protonolysis reaction BCl₂OH(g) + H₂O(g) → BCl(OH)₂(g) + HCl(g)
functional: ωB97X-D3(BJ)
length of the reacting B–Cl bond in the first reactant: 1.75 Å
Mayer bond index for the B-Cl bond that reacts in the first reactant: 1.28
q(B) (Hirshfeld, reactant 1): 0.22 e
separation between the H and O atoms of the second reactant's reacting bond: 0.96 Å
Mayer's bond order for the reacting hydrogen-oxygen bond in the second-listed reactant: 1.00